Calculated properties

According to DFT (PBE), La1 P2 Ru2 (#139) has a theoretical density of 7.51 g/cm³, a signed distance to the hull of all other phases (positive above) of -87 meV per atom, a cohesive energy (E_coh) of 5.99 eV atom⁻¹ and a DOS at EF of 0.56 per eV per atom.
According to r2SCAN+rVV10, Cl3 I4 Nb3 Te1 (#156) has a theoretical density of 5.25 g/cm³, a signed distance to the hull of all other phases (positive above) of 2 meV per atom and a cohesive energy (E_coh) of 4.01 eV atom⁻¹.
According to DFT (PBE), Li1 Lu1 S2 (#166) has a theoretical density of 5.22 g/cm³, a signed distance to the hull of all other phases (positive above) of -61 meV per atom and a cohesive energy (E_coh) of 4.81 eV atom⁻¹.
According to r2SCAN+U, Ba2 O6 Re1 Ti1 (#11) has a theoretical density of 6.74 g/cm³ and a DOS at EF of 0.075 per eV per atom.